Calculated properties

When the (110) surface plane of monoclinic MgPb4Se5 (C2/m) (12.0 Å film) is calculated with r²SCAN, the valence band maximum below the vacuum level is 4.87 eV.
When a sheet of SnI2O6F2 is calculated with r²SCAN, the valence band maximum below the vacuum level is 7.67 eV.
We ran r²SCAN on the (100) surface of Zn2SnSiAs4 (I-42m) (8.5 Å film) and found that its valence band maximum below the vacuum level is 5.12 eV.
We ran r²SCAN+rVV10 on the (101) surface plane of tetragonal ordered PbSe0.5Te0.5 (P4/nmm) (8.4 Å film) and found that its valence band maximum below the vacuum level is 4.57 eV.